First-principles data

1. CdZnO2 in Pna21, (010) surface, 6.9 Å film: DFT-r2SCAN ionization potential 5.97 eV